Calculations on an Al atom (bonded to 2 C, and to 3 Co of the surface) of intact adsorbed AlEt3 on bare Co(0001) (coverage 1.19 per nm²) with r2SCAN+rVV10 (remark: partly dissociated, with a bond stretched by over 18%; at best metastable, as a reacted form is lower) yield a smallest bonded Al–C distance of 1.98 angstrom, a length of the longest aluminum–carbon bond of 2.03 angstrom, a shortest Al–Co bond length to the surface of 2.45 angstrom, a maximum Al–Co bond distance to the substrate of 2.52 angstrom and a height relative to the topmost heavy atom of the surface before adsorption of 2.1 angstrom.